Calculated properties

Ti2NbTa3N6 (R3); hybrid DFT (HSE06); density of states within about 0.4 eV of the Fermi level: 0.293 states/eV per atom
monoclinic Ca2HfZrO6 (C2/m); HISS+SOC; volume: 12.5 Å³ per atom
CoNiO3 (R-3); DFT (r2SCAN); energy of formation: -1.21 eV per atom
orthorhombic Mg2GeZnO4 (Pmm2), in the Mg2SnZnO4 lattice; GW (G0W0@r2SCAN); calculated band gap: 2.59 eV
Sn2Ge3Se2Te3 (R3m); r2SCAN+rVV10; volume: 27.2 Å³ per atom
cubic TiAuIn (F-43m), (001) biaxial strain, ε = +1%; PET-OMAD-S+D3(BJ) (machine-learned potential); energy relative to the unstrained cell: 2.048 meV/atom; mean in-plane stress, positive in tension: 1.676 GPa
monoclinic Sr2CdPAs (P21/m); DFT (PBEsol) (remark: doubtful); static permittivity: 21.8
rhombohedral GeBi2SeTe3 (R3m); BEEF-vdW (remark: without LO-TO splitting); top optical phonon: 171 cm⁻¹
KIBr2 (P63/mmc); BEEF-vdW; mean electron mass: 0.64 electron masses
tetragonal Zr4TiZn (P4/mmm); MACE-MPA-0 (machine-learned potential) (remark: doubtful: it relaxed to a cell whose proportions differ from the given one's by over 8%); bulk modulus: 95 GPa
orthorhombic Pt2Si (Immm); HISS; calculated band gap: 0.00 eV
NiAg5 (Cmmm), +0.75% biaxial strain in the (001) plane; DFT (r2SCAN); longest distance from Ag to its first shell of neighbours: 2.970 Å; strain normal to the (001) plane: -1.163 %
tetragonal Ti2NiSi2 (P4/mbm); DFT (PBEsol); density of states within about 0.2 eV of the Fermi level: 0.584 states/eV per atom; shear modulus (Hill average): 109.2 GPa; Young's modulus (Hill average): 270.4 GPa; elastic constant C11: 298.4 GPa; elastic constant C12: 104.4 GPa; elastic constant C13: 123.4 GPa
orthorhombic TiAg2 (Cmcm); OFR2 (remark: not the ground state); net moment: 0.22 μB per atom
tetragonal ordered Si0.25Ge0.75O2 (P-4), (001) biaxial strain, ε = -1.2%; DFT (r2SCAN); energy relative to the unstrained cell: 0.502 meV/atom; mean in-plane stress, positive in tension: -0.429 GPa
tetragonal TiVCo2P2 (P-4m2); DFT (r2SCAN); net moment: 0.17 μB per atom
Na3CrH6 (R-3); hybrid DFT (HSE06); largest spin moment on one atom: 2.360 μB
tetragonal SrPb2SnTe4 (P4/mmm); DD-RSH-CAM; calculated smallest direct gap: 0.956 eV
orthorhombic ZrCu2Ni2Ga (Imm2); DFT (LDA) (remark: doubtful: it includes the strain energy of another functional's geometry); energy of mixing from ZrNi4Ga and ZrCu4Ga in the F-43m structure: -18.08 meV/atom
triclinic BaSr2Pb3Se5S (P1); PET-MAD-S 1.6 (machine-learned potential); shear modulus (Hill average): 27.12 GPa; Young's modulus (Hill average): 67.88 GPa; highest zone-centre vibration of the computed cell: 189.9 cm⁻¹; energy of mixing from BaSr2Pb3S6 and BaSr2Pb3Se6 in the C2/m structure: 3.226 meV/atom; Poisson's ratio (Hill average): 0.252; longitudinal speed of sound in a polycrystal: 3.648 km/s
tetragonal BaZnSiGe2 (I4mm); DFT (PBEsol); density of states within about 0.2 eV of the Fermi level: 0.287 states/eV per atom; Drude plasma energy (mean over directions): 6.025 eV; Drude plasma energy (in the basal plane): 7.203 eV; resistivity times mean free path, ρλ (mean over directions): 14.34 10⁻¹⁶ Ω m²; resistivity times mean free path, ρλ (in the basal plane): 10.34 10⁻¹⁶ Ω m²
rhombohedral BiSc3S2Te4 (R3m); r2SCAN+D3(BJ); lowest optical phonon at the zone centre (negative if imaginary): 17.60 cm⁻¹
tetragonal MgHg2ZnS4 (I-42m); PBEsol0+SOC; calculated band gap: 2.47 eV
orthorhombic Ga4AlN3As2 (Imm2); r2SCAN+D4; density of states within about 0.2 eV of the Fermi level: 0.046 states/eV per atom
triclinic Na2AlGaS3Te (P1); DFT (PBEsol); longitudinal speed of sound in a polycrystal: 3.953 km/s; transverse speed of sound in a polycrystal: 1.996 km/s; elastic Debye temperature: 228.9 K
monoclinic In3GaAsSb3 (Pm); r2SCAN+D3(BJ)-ATM; volume: 31.5 Å³ per atom
Hf4ON (Cmmm), on the lattice of Hf4CN; mBEEF; density of states within about 0.2 eV of the Fermi level: 0.394 states/eV per atom
tetragonal LiCd2AlO4 (I-42m); DFT (PBEsol); elastic constant C33: 129.6 GPa; elastic constant C44: 44.05 GPa; Poisson's ratio (Hill average): 0.360; longitudinal speed of sound in a polycrystal: 5.034 km/s; transverse speed of sound in a polycrystal: 2.357 km/s; elastic Debye temperature: 335.8 K
orthorhombic ordered AlAs0.25Sb0.75 (Amm2), P = 2 GPa; DFT (r2SCAN); volume: 26.9 Å³ per atom
tetragonal Cs2PbCl2At2 (I4/mmm), ε_[110] = +1%, uniaxial; DFT (r2SCAN); energy relative to the unstrained cell: 0.321 meV/atom; uniaxial stress, positive in tension: 0.223 GPa
tetragonal LaTaN2S (P4mm); PET-OMat-S (machine-learned potential); shear modulus (Hill average): 45.47 GPa; Young's modulus (Hill average): 119.0 GPa; elastic constant C11: 203.2 GPa; elastic constant C12: 94.15 GPa; elastic constant C13: 65.63 GPa; elastic constant C33: 121.6 GPa
monoclinic CdZn3S3Te (Cm), uniaxially strained by +3% along [100], zero transverse strain; WC; energy relative to the unstrained cell: 6.138 meV/atom; uniaxial stress, positive in tension: 2.821 GPa